(010)-oriented orthorhombic CaAg surface [Cmcm], 17.1 Å thick film
functional: LDA
remark: doubtful
surface formation energy: 0.83 J m⁻²

orthorhombic VW₂NbS₈ [Pmm2], As_{S} (next to 2 Nb and 1 W), dopant: As, 12.5%
functional: PBE
remark: doubtful
largest local spin magnetic moment μ_spin: 0.000 Bohr magnetons

Mg2Sn2As3 [R3m], (11-20) surface, 10.1 Å film
functional: PBEsol
E_vac − E_F: 4.25 eV

cubic indium germanate [Fd3̄m]
functional: revPBE+D3(BJ)
theoretical maximum bandgap in the neighbourhood of the Fermi energy: 1.586 eV
theoretical occupied-unoccupied gap: 1.586 eV
lab value: In2Ge2O7 (C2/m): band gap = 4.43 eV

GaAlPSb [R3m], (11-20) surface, 4.1 Å film
functional: PBE
VBM depth below vacuum: 5.39 eV

rhombohedral MgAl [R3̄m]
functional: rev-vdW-DF2
bulk modulus K: 47 GPa

monoclinic HfSnS₄ [C2/m]
functional: PBE+D3(BJ)
average volume per atom: 22.3 Å³ per atom

tetragonal GeSi₂ [I4̄m2]
functional: r2SCAN
lattice constant a: 3.895 angstrom
length of lattice vector c: 16.52 angstrom
mass per unit volume: 3.413 g cm⁻³
nearest-neighbor distance averaged over all atoms: 2.379 angstrom
average distance from Ge to its 4 nearest neighbors: 2.395 angstrom

cubic ScTi₃N₄ [Pm3̄m]
functional: PBE
average volume per atom: 10.0 Å³ per atom

monoclinic Sn₂GeSiO₈ [C2], Sb_{Sn}, 1 of 4 replaced
functional: PBEsol
total spin moment per cell: 1 Bohr magnetons
largest local spin magnetic moment μ_spin: 0.213 Bohr magnetons

(110)-oriented cubic cesium hafnium chloride surface [Fm3̄m], 10.9 Å thick film
functional: PBE
VBM depth below vacuum: 7.14 eV

(010)-oriented monoclinic CuAl₃ surface [C2/m], 8.4 Å thick film
functional: LDA
remark: doubtful
density of states within about 0.2 eV of the Fermi energy: 0.344 states/eV per atom